compound	case	functional	remark	result
hydrolytic Si–N scission by the acid H3O⁺(aq) in a Si(NHSiH3)F2-NHSiH3 cluster representing silicon nitride	associative alternative to the lowest reaction path identified, at 1 M etchant with 3 more explicit waters	LC-ωPBE-D3(BJ)/SMD//B3LYP-D4	this method missed its lab check; ωB97M-V's Si-N barriers are far below those from measured etch rates	Gibbs energy barrier at 25 °C (largest rise from the reactants or any minimum reached first) 62.2 kJ/mol
H-passivated Al0.25Ga0.75N(0001), except at the reaction site	reaction CH3* + H* → CH4(g) (recombinative desorption) at two neighbouring top atoms (Ga-CH3 and Ga-H), 0.75 ML H coverage, 1.04 nm² surface cell	transition-state theory on ωB97M-V//r2SCAN+rVV10	r2SCAN+rVV10 missed its lab check on barriers; one random arrangement of the alloy	log10 of the rate constant of crossing the barrier in s⁻¹ (700 °C) -1.5; log10 of the rate constant of crossing the barrier in s⁻¹ (900 °C) 1.0; log10 of the rate constant of crossing the barrier in s⁻¹ (1100 °C) 2.7
gas-phase reaction GaEtCl2 → GaEtCl + Cl	-	a collision-limit estimate on CCSD(T)//PBE0-D3(BJ)	not checked against measurements	log10 of an upper bound on the high-pressure rate constant in s⁻¹ (200 °C) -29.3; log10 of an upper bound on the high-pressure rate constant in s⁻¹ (300 °C) -21.1; log10 of an upper bound on the high-pressure rate constant in s⁻¹ (400 °C) -15.4
clean Ru(0001)	band of the symmetric Ru-O stretch of OH bonded to three Ru (mixed with the skeletal bend at Ru bonded to O and 9 Ru; one mode per cell) at the reacting site after the step H2O → OH* + H* (H2O dissociates at a bond to H), cell covering 1.0 square nanometres	rev-vdW-DF2	such values missed their lab check in r2SCAN+rVV10; the product may have lower forms	harmonic wavenumber 437 cm-1
hydrogen interstitial close to the amorphous Al2O3/amorphous InGaZn4O7 interface	site in a-Al2O3 at 1.5 Å from interface no. 2, bound to 1 O in the +1 state and to 2 Al in the -1 state	DFT-HSE06	one site in one model; one charge is only metastable; its depth differs with its charge; this method missed its lab check; includes rebonding	vertical level above valence band of amorphous InGaZn4O7 (charge 0 to +1) 0.45 eV; relaxation energy after the vertical transition (charge 0 to +1) 4.89 eV; mass-weighted displacement ΔQ between the charge states (+1/0) 6.1 amu^½ Å
gas-phase dissociative electron attachment e⁻ + InMeBr2 → InMeBr⁻ + Br	-	CCSD(T)//ωB97X-D3(BJ)	not checked against measurements	thermochemical threshold energy at 0 K 1.19 eV
the gas-phase reaction WMe6 + NH3 → WMe5(NH2) + CH4	-	ωB97M-V//PBE0-D3(BJ)	not checked against measurements; the barrier from the reactants' complex may be much higher	activation enthalpy at 298 K (one step, from separated reactants) 59.4 kJ/mol; Gibbs energy of activation at 298 K and 1 bar (one step, from separated reactants) 110 kJ/mol; Gibbs energy of activation at 500 K and 1 bar (one step, from separated reactants) 143 kJ/mol; Gibbs energy of activation at 700 K and 1 bar (one step, from separated reactants) 176 kJ/mol
pseudomorphic Ir overlayer on Hf(0001)	-	DFT-PBEsol	the same calculation in r2SCAN+rVV10 missed its lab check on wetting	energy per atom to add monolayer 1 from the unstrained bulk metal (negative if it wets) -0.29 eV; energy per atom to add monolayer 2 from the unstrained bulk metal 1.79 eV; energy per atom to add monolayer 3 from the unstrained bulk metal 0.74 eV; change in surface energy from the first monolayer, against the bulk metal -0.53 J/m²; binding energy per atom of the first monolayer against free atoms (positive if bound) 8.66 eV; energy per atom to bury the first monolayer under the substrate's top layer -0.43 eV